First-principles data

* Fe$_6$GaAs (P$\bar{6}$m2, hexagonal), NM calculation: SCAN (remark: doubtful: it includes the strain energy of another functional's geometry) ΔE relative to the FM-initialized calculation 798.1 meV per Fe atom
* SnFeGe (Ima2, orthorhombic), NM calculation: r2SCAN (remark: doubtful: it includes the strain energy of another functional's geometry) ΔE relative to the FM-initialized calculation 560.7 meV per Fe atom
* SbFeO$_3$ (R3c, rhombohedral), NM calculation: PW91 (remark: doubtful: it includes the strain energy of another functional's geometry) ΔE relative to the FM-initialized calculation 147.8 meV per Fe atom
* FeO3Tl (R-3c), magnetic moments reversed on every other (0001) plane: rVV10 (remark: doubtful: it includes the strain energy of another functional's geometry) ΔE relative to the FM-initialized calculation 92.74 meV per Fe atom
* goethite (HFeO2) (Pnma), spins alternating (010) planes: r2SCAN+rVV10 (remark: doubtful: it includes the strain energy of another functional's geometry) ΔE relative to the FM-initialized calculation -274.8 meV per Fe atom
* LaFeO$_3$ (R$\bar{3}$c, rhombohedral), antiferromagnetic order between adjacent (0001) planes: LDA (remark: doubtful: it includes the strain energy of another functional's geometry) ΔE relative to the FM-initialized calculation 72.87 meV per Fe atom
* β-FeB (Pnma, orthorhombic), antiferromagnetic order between adjacent (010) planes: PW91 (remark: doubtful: it includes the strain energy of another functional's geometry) ΔE relative to the FM-initialized calculation 55.70 meV per Fe atom
* Fe$_6$GaSb (P$\bar{6}$m2, hexagonal), NM calculation: r2SCAN (remark: doubtful: it includes the strain energy of another functional's geometry) ΔE relative to the FM-initialized calculation 940.5 meV per Fe atom
* L12 Fe$_3$Ga, NM calculation: PBE (remark: doubtful: it includes the strain energy of another functional's geometry) ΔE relative to the FM-initialized calculation 487.4 meV per Fe atom
* BiFeO$_3$ (R3c, rhombohedral), NM calculation: PBEsol (remark: doubtful) ΔE relative to the FM-initialized calculation 472.9 meV per Fe atom
* Sr2Fe2OS2F2 (I4/mmm), no spin: PW91 (remark: doubtful: it includes the strain energy of another functional's geometry) ΔE relative to the FM-initialized calculation 612.4 meV per Fe atom
* gamma′-Fe4C (Pm-3m), spins alternating (111) planes: LDA (remark: doubtful: it includes the strain energy of another functional's geometry) ΔE relative to the FM-initialized calculation 98.08 meV per Fe atom
* Fe$_2$InO$_4$ (R$\bar{3}$m, rhombohedral), NM calculation: PBE (remark: doubtful: it includes the strain energy of another functional's geometry) ΔE relative to the FM-initialized calculation 1026 meV per Fe atom
* hexagonal FeGe (P6/mmm, hexagonal), NM calculation: PBE (remark: doubtful: it includes the strain energy of another functional's geometry) ΔE relative to the FM-initialized calculation 228.0 meV per Fe atom
* FeYAsS (P4/nmm, tetragonal), antiferromagnetic order between adjacent (001) planes: PW91 (remark: doubtful: it includes the strain energy of another functional's geometry) ΔE relative to the FM-initialized calculation 2.20 meV per Fe atom
* hematite (Fe$_2$O$_3$), NM calculation: LAK (remark: doubtful: it includes the strain energy of another functional's geometry) ΔE relative to the FM-initialized calculation 1432 meV per Fe atom
* Fe$_2$PBr (P4mm, tetragonal), NM calculation: LDA (VWN) (remark: doubtful: it includes the strain energy of another functional's geometry) ΔE relative to the FM-initialized calculation -151.5 meV per Fe atom
* SrFeCO$_2$ (P4/mmm, tetragonal), antiferromagnetic order between adjacent (110) planes: MS2 (remark: doubtful: it includes the strain energy of another functional's geometry) ΔE relative to the FM-initialized calculation -113.8 meV per Fe atom
* ScBiFe$_2$O$_6$ (R3, rhombohedral), NM calculation: AM05 (remark: doubtful: it includes the strain energy of another functional's geometry) ΔE relative to the FM-initialized calculation 365.9 meV per Fe atom
* FeSb (P6$_3$/mmc, hexagonal), NM calculation: WC (remark: doubtful: it includes the strain energy of another functional's geometry) ΔE relative to the FM-initialized calculation 108.8 meV per Fe atom
* NaFeF$_3$ (Cmcm, orthorhombic), antiferromagnetic order between adjacent (001) planes: PBE+U (remark: doubtful: it includes the strain energy of another functional's geometry) ΔE relative to the FM-initialized calculation 19.34 meV per Fe atom
* LiFePO$_4$ (I$\bar{4}$, tetragonal), NM calculation: PBE ΔE relative to the FM-initialized calculation 2570 meV per Fe atom
* BaLaFe$_2$O$_6$ (Fm$\bar{3}$m, cubic), antiferromagnetic order between adjacent (111) planes: LAK (remark: doubtful: it includes the strain energy of another functional's geometry) ΔE relative to the FM-initialized calculation -28.01 meV per Fe atom
* SrZrFe$_4$ (F$\bar{4}$3m, cubic), NM calculation: TPSS (remark: doubtful: it includes the strain energy of another functional's geometry) ΔE relative to the FM-initialized calculation 291.9 meV per Fe atom
* CsFe2SiAs (I4mm), spins alternating (110) planes: optB88-vdW (remark: doubtful: it includes the strain energy of another functional's geometry) ΔE relative to the FM-initialized calculation 96.86 meV per Fe atom
* HfFe$_6$Ge$_6$ (P6/mmm, hexagonal), NM calculation: r2SCAN+rVV10 (remark: doubtful: it includes the strain energy of another functional's geometry) ΔE relative to the FM-initialized calculation 578.0 meV per Fe atom
* FeNbO2Se2 (P2/m), no spin: rev-vdW-DF2 ΔE relative to the FM-initialized calculation 33.89 meV per Fe atom
* siderite (FeCO$_3$) (R$\bar{3}$c, rhombohedral), antiferromagnetic order between adjacent (10$\bar{1}$0) planes: rVV10 (remark: doubtful: it includes the strain energy of another functional's geometry) ΔE relative to the FM-initialized calculation -53.88 meV per Fe atom
* NaFeSn2O6 (C2/c), no spin: PBE (remark: doubtful: it includes the strain energy of another functional's geometry) ΔE relative to the FM-initialized calculation 1065 meV per Fe atom
* FeNbTe$_3$ (P2$_1$/m, monoclinic), antiferromagnetic order between adjacent (010) planes: vdW-DF-cx (remark: doubtful: it includes the strain energy of another functional's geometry) ΔE relative to the FM-initialized calculation 71.58 meV per Fe atom
* LaBiFe$_2$O$_6$ (R3, rhombohedral), NM calculation: rVV10+U (remark: doubtful: it includes the strain energy of another functional's geometry) ΔE relative to the FM-initialized calculation 1940 meV per Fe atom
* BaFe2P2I2 (Immm), no spin: r2SCAN (remark: doubtful: it includes the strain energy of another functional's geometry) ΔE relative to the FM-initialized calculation 354.1 meV per Fe atom